formula & space group & system & functional & remark & result & measured \\
\hline
ReO$_3$ (rhenium trioxide) & P6/mmm & (10$\bar{1}$0) facet, 15.4 Å film & OFR2 & - & work function 6.4 eV & ReO3 (Pm-3m): work function = 6.75 eV (film, polycrystalline) \\
Ti$_4$Co$_3$Pt & C2/m & - & DFT (r2SCAN) & doubtful & net magnetic moment 0.5 μB/atom & - \\